1. dipalladium silicide in P-62m, Fe2P-type structure, in shear on (11-20) along [0001], other stresses relaxed: r2SCAN shear modulus (at small strain) 104 GPa
2. cobalt disilicide in Fm-3m, fluorite-type structure, in shear on (111) along [1-10], other stresses relaxed: r2SCAN shear modulus (at small strain) 62 GPa
3. AuSn in P63/mmc, NiAs-type structure, in shear on (10-10) along [-12-10], other stresses relaxed: r2SCAN shear modulus (at small strain) 16.2 GPa
4. nickel monoaluminide in Pm-3m, in shear on (112) along [11-1], other stresses relaxed: r2SCAN shear modulus (at small strain) 55 GPa